{"compound": "elementary step SiH2OC(CH3)(CHC(CH3)(O))(ads) → acac(ads) + SiH2(ads) on the Mo(321) surface", "system": "acac: acetylacetonate", "method": "harmonic transition-state theory on rev-vdW-DF2", "remark": "this method missed its lab check on barriers", "decadic logarithm of the forward rate coefficient in s⁻¹ at 200 °C": 7.0, "decadic logarithm of the forward rate coefficient in s⁻¹ at 300 °C": 8.2, "decadic logarithm of the forward rate coefficient in s⁻¹ at 400 °C": 9.1, "log10 of the site-normalized backward rate constant in s⁻¹ at unit coverages, 300 °C": 2.7}
{"compound": "reaction Ru(C6H6)* → Ru(cyclo[CCHCHCHCHCH])* + H* on Ru(10-11)", "method": "harmonic transition-state theory on r²SCAN+rVV10//rev-vdW-DF2", "remark": "the same calculation in rev-vdW-DF2 missed its lab check on barriers", "decadic logarithm of the forward rate coefficient in s⁻¹ at 200 °C": 5.9, "decadic logarithm of the forward rate coefficient in s⁻¹ at 300 °C": 7.2, "decadic logarithm of the forward rate coefficient in s⁻¹ at 400 °C": 8.2, "log10 of the site-normalized backward rate constant in s⁻¹ at unit coverages, 300 °C": 3.6}
{"compound": "surface reaction CH3I_ads → CH3_ads + I_ads on single-crystal Ni(111)", "method": "harmonic transition-state theory on optB88-vdW//rev-vdW-DF2", "remark": "the same calculation in rev-vdW-DF2 missed its lab check on barriers", "decadic logarithm of the forward rate coefficient in s⁻¹ at 200 °C": 8.1, "decadic logarithm of the forward rate coefficient in s⁻¹ at 300 °C": 9.0, "decadic logarithm of the forward rate coefficient in s⁻¹ at 400 °C": 9.6, "log10 of the site-normalized backward rate constant in s⁻¹ at unit coverages, 300 °C": -2.5, "log10 of the probability of reaction per surface impingement from the gas at 300 °C": 0.0}
{"compound": "the reaction MoI4* + Si* → MoI3* + SiI* on Si-terminated Mo5Si3(110)", "method": "harmonic transition-state theory on RPBE//rev-vdW-DF2", "log10 of the site-normalized forward rate constant in s⁻¹ at unit coverages, 200 °C": 7.4, "log10 of the site-normalized forward rate constant in s⁻¹ at unit coverages, 300 °C": 8.4, "log10 of the site-normalized forward rate constant in s⁻¹ at unit coverages, 400 °C": 9.1, "log10 of the site-normalized backward rate constant in s⁻¹ at unit coverages, 300 °C": -7.9}
{"compound": "the reaction Ir(acac)(CO)* → Ir(CO)* + acac* on Ir(111)", "system": "acac: acetylacetonate", "method": "harmonic transition-state theory on optB88-vdW//rev-vdW-DF2", "remark": "the same calculation in rev-vdW-DF2 missed its lab check on barriers; the saddle has no imaginary mode on a rigid slab", "decadic logarithm of the forward rate coefficient in s⁻¹ at 200 °C": 4.4, "decadic logarithm of the forward rate coefficient in s⁻¹ at 300 °C": 5.8, "decadic logarithm of the forward rate coefficient in s⁻¹ at 400 °C": 6.8, "log10 of the site-normalized backward rate constant in s⁻¹ at unit coverages, 300 °C": 10.5}
{"compound": "SiHOCH(CH3)2_ads → SiOCH(CH3)2_ads + H_ads on silicon-terminated TiSi2(111) with the C54 structure", "method": "harmonic transition-state theory on optB88-vdW//rev-vdW-DF2", "remark": "the same calculation in rev-vdW-DF2 missed its lab check on barriers", "decadic logarithm of the forward rate coefficient in s⁻¹ at 200 °C": 6.5, "decadic logarithm of the forward rate coefficient in s⁻¹ at 300 °C": 7.6, "decadic logarithm of the forward rate coefficient in s⁻¹ at 400 °C": 8.5, "log10 of the site-normalized backward rate constant in s⁻¹ at unit coverages, 300 °C": 9.4}
{"compound": "surface reaction N2H4(ads) → 2 NH2(ads) on Rh(111) with 1.3 preadsorbed acetylacetonate ligands per nm²", "system": "1.57 nm² cell, acac: acetylacetonate", "method": "harmonic transition-state theory on rev-vdW-DF2", "remark": "this method missed its lab check on clean surfaces' barriers", "decadic logarithm of the forward rate coefficient in s⁻¹ at 200 °C": 9.1, "decadic logarithm of the forward rate coefficient in s⁻¹ at 300 °C": 9.9, "decadic logarithm of the forward rate coefficient in s⁻¹ at 400 °C": 10.4, "log10 of the site-normalized backward rate constant in s⁻¹ at unit coverages, 300 °C": -0.7}
{"compound": "cyclo[CH2CH2CH2CHCH]* + * → cyclo[CH2CH2CHCHCH]* + H* on RhAl(110) (Al/Rh-terminated)", "method": "harmonic transition-state theory on optB88-vdW//rev-vdW-DF2", "remark": "the same calculation in rev-vdW-DF2 missed its lab check on barriers", "decadic logarithm of the forward rate coefficient in s⁻¹ at 200 °C": 4.8, "decadic logarithm of the forward rate coefficient in s⁻¹ at 300 °C": 6.3, "decadic logarithm of the forward rate coefficient in s⁻¹ at 400 °C": 7.4, "log10 of the site-normalized backward rate constant in s⁻¹ at unit coverages, 300 °C": 6.8, "log10 of the probability of reaction per surface impingement from the gas at 300 °C": -1.7}